First-principles data

crystal & case & method & remark & size of the vacuum-level shift from one face to the other [eV] \\
\hline
unsupported 8-cation-layer Hf0.5Zr0.5O2 (100) slab cleaved from the tetragonal P42/nmc phase & 3.6 x 3.6 x 5.2 Å reference cell for hkl, interleaved Hf and Zr planes, top and bottom surfaces each with 1 H2O adsorbed per 37 Å² cell & PBEsol on r2SCAN+rVV10 geometries & not checked against measurements; it may have no barrier to the lower form; sensitive to the arrangement of H; only metastable & 0.00 \\